At the SCAN level, the Nb-Li compound NbLi (Pm$\bar{3}$m) shows a density of electronic states g(E) within roughly 0.2 eV on either side of the Fermi level of 0.608 states/eV per atom and a mean Fermi velocity ⟨v$_F$⟩ of 4.964 10⁵ m/s.
At the RPBE level, MoMnO$_4$ (molybdenum manganese oxide) (Cmmm) shows a density of electronic states g(E) within roughly 0.2 eV on either side of the Fermi level of 0.340 states/eV per atom, a near-E$_F$ spin polarization of 32.02 % and a maximum site-projected spin moment of 3.777 μB.